crystal & symmetry & system & theory & remark & result \\
\hline
Mo2RhNi & Pmmm & - & PBEsol & without LO-TO splitting & highest-frequency Γ mode without LO–TO splitting 246 cm^-1 \\
intermetallic Ir3Zn & P-6m2 & - & PBEsol & without LO-TO splitting & highest-frequency Γ mode without LO–TO splitting 240 cm^-1 \\
beryllium zinc sulfide (BeZnS2) & P-4m2 & at 3 GPa & PBEsol & - & lowest zone-centre optic mode frequency (negative when imaginary) 142.3 cm^-1; average lattice thermal conductivity at 300 K 34.15 W m-1 K-1; phonon thermal conductivity perpendicular to the c-axis at 300 K 38.26 W m-1 K-1; lattice contribution to the c-axis thermal conductivity at 300 K 25.94 W m-1 K-1; mean phonon thermal conductivity κph at 300 K, excluding phonon-isotope scattering 38.20 W m-1 K-1 \\
Cu2CoSiS4 & Pc & - & HSE12s & not the ground state & calculated energy gap 2.9 eV \\
Pb3S2Se & P4/mmm & - & r2SCAN & - & lattice parameter along the a axis 4.276 Å; unit cell dimension c 18.13 Å; mass density 7.661 g cm⁻³; average nearest-neighbor distance ⟨dNN⟩ 2.997 Å \\
magnesium copper indium sulfide (MgCu2In2S5) & Cm & ε_biax = +3% in the (010) plane & PBEsol & - & lowest zone-centre optic mode frequency (negative when imaginary) 48.87 cm^-1 \\
bismuth titanium oxide (BiTiO3) & R-3c & - & r2SCAN & - & E_form -2.2 eV/atom \\
intermetallic LaNiBi & F-43m & - & HSE06 & - & electron band mass 0.43 mₑ \\
Ba6Se3TeS2 & C2/m & ε_biax = -3% in the (001) plane & r²SCAN+D4 & - & ε(0) 13 \\
Ti4C2SnP & P-6m2 & - & PET-OMAD-S (machine-learned potential) & - & volume 13 Å³/atom \\
intermetallic CaPdCu & Imma & - & r²SCAN+rVV10+SOC & - & DOS within ~0.2 eV of EF 0.286 states/eV per atom \\
zirconium silver silicide (ZrAgSi) & P-6m2 & - & r²SCAN-L & - & E_form -0.2 eV/atom \\